Relaxed structures from a DFT study of these cases:
- Ge in place of one Ti atom in the top plane of the Si/Ti-terminated C54-TiSi2(131) surface; axes a < b < c
- Ge in place of one Ti atom 0.6 Å below the Si/Ti-terminated C54-TiSi2(131) surface; axes a < b < c
- Ge in place of one Ti atom 2.8 Å below the Si/Ti-terminated C54-TiSi2(131) surface; axes a < b < c
- Ge in place of one Ti atom 4.6 Å below the Si/Ti-terminated C54-TiSi2(131) surface; axes a < b < c

They can include metastable forms, forms that only their symmetry keeps from distorting, and reference structures, such as a clean host or a free molecule. Many lattices were held, and may come from another functional. Learned potentials proposed many of the starting structures, and made any amorphous part.

A slab (1 Ge, 40 Si and 19 Ti atoms), relaxed in rev-vdW-DF2 with the first 18 atoms held:
60
Lattice="8.3057 0 0 -4.139 8.8658 0 0 0 23.3" pbc="T T F"
Si -1.577 3.965 5.5
Si 1.216 3.954 5.54
Ti 3.972 3.96 5.52
Ti -2.25 8.393 5.52
Si 0.507 8.398 5.5
Si 3.299 8.387 5.54
Si 0.493 1.588 6.075
Si 3.285 1.577 6.115
Ti 6.042 1.582 6.095
Ti -0.18 6.015 6.095
Si 2.576 6.021 6.075
Si 5.368 6.01 6.115
Ti -0.194 3.316 7.821
Si 2.562 3.321 7.801
Si 5.355 3.31 7.841
Si -0.868 7.743 7.841
Ti 1.889 7.749 7.821
Si 4.646 7.754 7.801
Si 4.607 0.957 8.321
Si -1.611 5.388 8.323
Ti 1.864 0.94 8.364
Si 7.423 0.932 8.377
Si 1.199 5.361 8.386
Ti 3.95 5.371 8.378
Si 1.175 2.666 10.127
Ti 3.953 2.683 10.108
Si 6.713 2.666 10.08
Ti -2.271 7.101 10.105
Si 0.485 7.094 10.09
Si 3.257 7.088 10.136
Si 0.456 0.297 10.642
Si 3.252 0.301 10.674
Ti 6.009 0.287 10.68
Ti -0.209 4.727 10.7
Si 2.54 4.739 10.691
Si 5.346 4.729 10.687
Ti -0.196 2.012 12.424
Si 2.537 2.038 12.372
Si 5.354 2.01 12.424
Si 4.642 6.445 12.417
Si -0.867 6.44 12.471
Ti 1.861 6.463 12.476
Si 0.363 8.556 12.844
Ti -2.307 8.531 12.934
Si -1.62 4.074 12.966
Ti 3.949 4.066 12.953
Si 3.321 8.505 12.964
Si 1.218 4.054 13.094
Si 6.604 1.578 14.544
Si 0.298 5.862 14.623
Si 1.213 1.398 14.75
Ti 3.946 1.429 14.666
Ti -2.246 5.863 14.673
Si 3.473 5.721 14.806
Ge 1.862 7.919 15.215
Ti -0.226 3.455 15.277
Si 2.513 3.52 15.289
Si 5.227 3.58 15.338
Si -3.616 7.944 15.263
Si -1.168 8.069 15.386

A slab (1 Ge, 40 Si and 19 Ti atoms), relaxed in rev-vdW-DF2 with the first 18 atoms held:
60
Lattice="8.3057 0 0 -4.139 8.8658 0 0 0 23.3" pbc="T T F"
Si -1.577 3.965 5.5
Si 1.216 3.954 5.54
Ti 3.972 3.96 5.52
Ti -2.25 8.393 5.52
Si 0.507 8.398 5.5
Si 3.299 8.387 5.54
Si 0.493 1.588 6.075
Si 3.285 1.577 6.115
Ti 6.042 1.582 6.095
Ti -0.18 6.015 6.095
Si 2.576 6.021 6.075
Si 5.368 6.01 6.115
Ti -0.194 3.316 7.821
Si 2.562 3.321 7.801
Si 5.355 3.31 7.841
Si -0.868 7.743 7.841
Ti 1.889 7.749 7.821
Si 4.646 7.754 7.801
Si 4.607 0.962 8.306
Si -1.612 5.394 8.33
Ti 1.863 0.94 8.362
Si 7.426 0.93 8.376
Si 1.201 5.363 8.375
Ti 3.948 5.375 8.369
Si 1.206 2.656 10.132
Ti 3.961 2.67 10.11
Si 6.712 2.662 10.085
Ti -2.301 7.101 10.118
Si 0.476 7.093 10.062
Si 3.269 7.109 10.129
Si 3.245 0.295 10.649
Ti 5.995 0.289 10.649
Si 0.457 0.315 10.652
Ti -0.197 4.712 10.717
Si 2.573 4.741 10.654
Si 5.366 4.713 10.737
Si -0.88 6.519 12.307
Si 4.543 6.48 12.33
Si 2.61 2.035 12.389
Si 5.392 2.022 12.406
Ti 1.826 6.477 12.414
Ti -0.194 2.004 12.45
Si 1.231 4.016 12.905
Si 0.449 8.563 12.919
Si -1.611 4.084 13.01
Ti -2.32 8.534 12.994
Si 3.25 8.477 13.035
Ti 3.97 4.086 13.114
Si -0.055 5.957 14.541
Si 6.608 1.439 14.646
Ti 4.023 1.461 14.649
Si 1.326 1.504 14.67
Si 2.212 5.249 14.802
Ge 5.283 6.435 14.953
Ti 1.709 7.822 15.143
Ti -0.128 3.524 15.244
Si 5.615 3.728 15.207
Si -0.948 8.066 15.366
Si 4.175 8.582 15.547
Si 2.524 3.133 15.932

A slab (1 Ge, 40 Si and 19 Ti atoms), relaxed in rev-vdW-DF2 with the first 18 atoms held:
60
Lattice="8.3057 0 0 -4.139 8.8658 0 0 0 23.3" pbc="T T F"
Si -1.577 3.965 5.5
Si 1.216 3.954 5.54
Ti 3.972 3.96 5.52
Ti -2.25 8.393 5.52
Si 0.507 8.398 5.5
Si 3.299 8.387 5.54
Si 0.493 1.588 6.075
Si 3.285 1.577 6.115
Ti 6.042 1.582 6.095
Ti -0.18 6.015 6.095
Si 2.576 6.021 6.075
Si 5.368 6.01 6.115
Ti -0.194 3.316 7.821
Si 2.562 3.321 7.801
Si 5.355 3.31 7.841
Si -0.868 7.743 7.841
Ti 1.889 7.749 7.821
Si 4.646 7.754 7.801
Si 4.607 0.958 8.316
Si -1.611 5.389 8.325
Ti 1.865 0.942 8.363
Si 7.42 0.932 8.376
Si 1.198 5.366 8.379
Ti 3.946 5.374 8.359
Si 1.179 2.663 10.134
Ti 3.958 2.669 10.108
Si 6.708 2.666 10.088
Ti -2.271 7.1 10.111
Si 0.481 7.088 10.097
Si 3.289 7.092 10.136
Si 2.549 4.74 10.637
Si 0.477 0.301 10.664
Si 3.25 0.291 10.672
Ti 6.007 0.29 10.664
Ti -0.218 4.722 10.706
Si 5.35 4.726 10.708
Ti -0.226 2.029 12.418
Si 2.57 2.02 12.377
Si 5.355 2.013 12.439
Ti 1.862 6.437 12.421
Si 4.63 6.467 12.377
Si -0.883 6.466 12.459
Ti 3.902 4.079 12.931
Si 0.463 8.519 12.935
Si 1.211 4.023 13.037
Si -1.648 4.115 12.981
Ti -2.295 8.549 13.021
Si 3.267 8.485 12.96
Si 6.608 1.424 14.598
Si 0.49 5.774 14.648
Ti 3.998 1.4 14.696
Si 1.267 1.538 14.661
Si 3.235 5.748 14.719
Si 5.389 3.874 15.061
Si 4.467 8.089 15.077
Si -0.914 7.808 15.219
Ti 1.859 7.846 15.176
Ti -0.283 3.443 15.274
Si 2.608 3.467 15.433
Ge -1.289 5.598 16.455

A slab (1 Ge, 40 Si and 19 Ti atoms), relaxed in rev-vdW-DF2 with the first 18 atoms held:
60
Lattice="8.3057 0 0 -4.139 8.8658 0 0 0 23.3" pbc="T T F"
Si -1.577 3.965 5.5
Si 1.216 3.954 5.54
Ti 3.972 3.96 5.52
Ti -2.25 8.393 5.52
Si 0.507 8.398 5.5
Si 3.299 8.387 5.54
Si 0.493 1.588 6.075
Si 3.285 1.577 6.115
Ti 6.042 1.582 6.095
Ti -0.18 6.015 6.095
Si 2.576 6.021 6.075
Si 5.368 6.01 6.115
Ti -0.194 3.316 7.821
Si 2.562 3.321 7.801
Si 5.355 3.31 7.841
Si -0.868 7.743 7.841
Ti 1.889 7.749 7.821
Si 4.646 7.754 7.801
Ti 1.869 0.936 8.34
Si 4.608 0.952 8.322
Si -1.611 5.397 8.322
Si 7.424 0.93 8.372
Si 1.206 5.366 8.387
Ti 3.942 5.379 8.383
Si 1.21 2.645 10.122
Ti 3.946 2.663 10.11
Si 6.714 2.67 10.086
Ti -2.289 7.104 10.113
Si 0.492 7.106 10.085
Si 3.265 7.111 10.145
Si 0.47 0.311 10.646
Si 3.276 0.278 10.695
Ti 6.015 0.321 10.681
Ti -0.212 4.711 10.651
Si 2.499 4.746 10.675
Si 5.326 4.719 10.671
Ti -0.231 2.03 12.408
Si 2.537 2.064 12.366
Si 4.772 6.437 12.39
Si -0.829 6.453 12.404
Si 5.333 2.049 12.458
Si -1.602 4.125 12.933
Si 0.551 8.482 12.917
Si 1.162 4.043 12.96
Ti 3.914 4.132 13.034
Ti -2.241 8.515 13.001
Si 3.231 8.49 12.952
Ge 2.357 6.072 13.679
Ti 3.94 1.423 14.633
Si 6.61 1.407 14.628
Si 1.205 1.422 14.675
Ti -2.19 5.827 14.698
Si 4.552 7.892 15.104
Ti -0.265 3.475 15.176
Si 5.294 3.521 15.216
Si -0.762 7.911 15.22
Ti 1.907 7.874 15.319
Si 2.455 3.488 15.354
Si 0.339 5.867 15.557
Si 3.698 5.637 15.739

A slab (1 Ge, 40 Si and 19 Ti atoms), relaxed in rev-vdW-DF2 with the first 18 atoms held:
60
Lattice="8.3057 0 0 -4.139 8.8658 0 0 0 23.3" pbc="T T F"
Si -1.577 3.965 5.5
Si 1.216 3.954 5.54
Ti 3.972 3.96 5.52
Ti -2.25 8.393 5.52
Si 0.507 8.398 5.5
Si 3.299 8.387 5.54
Si 0.493 1.588 6.075
Si 3.285 1.577 6.115
Ti 6.042 1.582 6.095
Ti -0.18 6.015 6.095
Si 2.576 6.021 6.075
Si 5.368 6.01 6.115
Ti -0.194 3.316 7.821
Si 2.562 3.321 7.801
Si 5.355 3.31 7.841
Si -0.868 7.743 7.841
Ti 1.889 7.749 7.821
Si 4.646 7.754 7.801
Ti 1.861 0.944 8.33
Si 4.598 0.961 8.306
Si -1.601 5.38 8.327
Si 7.425 0.932 8.361
Si 1.207 5.36 8.386
Ti 3.949 5.377 8.425
Si 0.456 7.119 10.049
Ti 3.958 2.651 10.142
Si 6.743 2.666 10.089
Ti -2.289 7.074 10.102
Si 3.282 7.153 10.118
Si 1.208 2.636 10.159
Si 0.49 0.296 10.621
Si 3.251 0.258 10.646
Ti 6 0.323 10.634
Si 2.532 4.722 10.599
Ti -0.17 4.709 10.715
Si 5.378 4.68 10.689
Ti -0.227 1.943 12.408
Si 2.55 1.961 12.355
Si 4.768 6.345 12.412
Si -0.934 6.39 12.445
Si 5.354 1.992 12.459
Si 0.483 8.483 12.808
Ge 1.987 5.903 12.865
Si 3.219 8.41 12.861
Si -1.542 4.014 13.004
Ti 3.928 4.013 13.045
Ti -2.283 8.454 12.965
Si 1.23 3.697 13.432
Ti 3.922 1.272 14.632
Si 6.577 1.252 14.594
Si 1.158 1.261 14.741
Ti -2.277 5.675 14.709
Ti 1.856 7.617 14.941
Si 4.452 7.721 14.993
Si -0.755 7.698 15.055
Si 5.24 3.373 15.271
Si 3.465 5.516 15.259
Si 0.342 5.624 15.34
Ti -0.347 3.261 15.356
Si 2.5 3.263 15.555

A slab (1 Ge, 40 Si and 19 Ti atoms), relaxed in rev-vdW-DF2 with the first 18 atoms held:
60
Lattice="8.3057 0 0 -4.139 8.8658 0 0 0 23.3" pbc="T T F"
Si -1.577 3.965 5.5
Si 1.216 3.954 5.54
Ti 3.972 3.96 5.52
Ti -2.25 8.393 5.52
Si 0.507 8.398 5.5
Si 3.299 8.387 5.54
Si 0.493 1.588 6.075
Si 3.285 1.577 6.115
Ti 6.042 1.582 6.095
Ti -0.18 6.015 6.095
Si 2.576 6.021 6.075
Si 5.368 6.01 6.115
Ti -0.194 3.316 7.821
Si 2.562 3.321 7.801
Si 5.355 3.31 7.841
Si -0.868 7.743 7.841
Ti 1.889 7.749 7.821
Si 4.646 7.754 7.801
Ti 1.861 0.935 8.347
Si 4.607 0.95 8.324
Si -1.608 5.394 8.314
Si 7.419 0.929 8.38
Si 1.211 5.362 8.387
Ti 3.946 5.378 8.389
Si 1.218 2.653 10.121
Ti 3.962 2.656 10.113
Si 6.718 2.665 10.101
Ti -2.289 7.112 10.09
Si 0.514 7.088 10.107
Si 3.266 7.111 10.13
Ti -0.213 4.705 10.641
Si 0.457 0.308 10.671
Si 3.271 0.265 10.671
Ti 6.004 0.309 10.681
Si 5.329 4.726 10.676
Si 2.514 4.768 10.748
Si -1.063 6.451 12.324
Ti -0.199 2.038 12.433
Si 2.607 1.969 12.367
Si 4.565 6.47 12.398
Si 5.393 2.015 12.469
Si 1.333 4.005 12.883
Si -1.626 4.093 12.944
Ti 3.968 4.061 12.94
Ti -2.32 8.522 13.006
Si 0.566 8.475 12.964
Si 3.2 8.497 13.06
Ge 0.712 6.037 14.009
Ti 3.971 1.448 14.656
Si 1.238 1.498 14.733
Si 6.643 1.518 14.708
Ti -2.165 5.882 14.693
Si 3.476 5.829 14.797
Si 2.549 3.587 15.218
Ti -0.218 3.655 15.179
Si 4.562 7.988 15.24
Si 5.236 3.607 15.303
Ti 1.843 7.908 15.318
Si -1.057 8.118 15.476
Si 0.039 6.144 16.323

A slab (1 Ge, 40 Si and 19 Ti atoms), relaxed in rev-vdW-DF2 with the first 18 atoms held:
60
Lattice="8.3057 0 0 -4.139 8.8658 0 0 0 23.3" pbc="T T F"
Si -1.577 3.965 5.5
Si 1.216 3.954 5.54
Ti 3.972 3.96 5.52
Ti -2.25 8.393 5.52
Si 0.507 8.398 5.5
Si 3.299 8.387 5.54
Si 0.493 1.588 6.075
Si 3.285 1.577 6.115
Ti 6.042 1.582 6.095
Ti -0.18 6.015 6.095
Si 2.576 6.021 6.075
Si 5.368 6.01 6.115
Ti -0.194 3.316 7.821
Si 2.562 3.321 7.801
Si 5.355 3.31 7.841
Si -0.868 7.743 7.841
Ti 1.889 7.749 7.821
Si 4.646 7.754 7.801
Si 7.488 0.932 8.236
Si 4.534 0.985 8.19
Si -1.611 5.396 8.337
Ti 1.862 0.945 8.393
Si 1.215 5.355 8.39
Ti 3.958 5.364 8.371
Si 6.694 2.807 10.019
Si 0.491 7.095 10.038
Si 1.184 2.705 10.133
Ti 3.986 2.698 10.101
Si 3.289 7.065 10.149
Ti -2.255 7.167 10.105
Si 0.576 0.369 10.73
Si 3.162 0.372 10.715
Ti -0.193 4.764 10.714
Si 2.547 4.755 10.669
Si 5.347 4.791 10.721
Ge 6.021 0.412 10.763
Si 2.562 2.12 12.426
Si -0.871 6.495 12.449
Si 4.64 6.568 12.384
Ti -0.205 2.103 12.492
Si 5.353 2.157 12.548
Ti 1.921 6.518 12.457
Si -1.639 4.182 12.957
Ti 3.918 4.204 12.967
Ti -2.257 8.604 13.024
Si 1.207 4.146 13.078
Si 0.407 8.474 13.139
Si 3.428 8.527 13.306
Ti 3.947 1.48 14.645
Si 6.571 1.509 14.673
Ti -2.238 5.914 14.702
Si 0.398 5.947 14.717
Si 1.252 1.48 14.807
Si 3.363 5.912 14.779
Ti -0.269 3.518 15.222
Si 2.537 3.584 15.278
Si 5.226 3.613 15.275
Ti 1.856 7.946 15.286
Si -0.914 8.035 15.346
Si -3.683 7.988 15.405
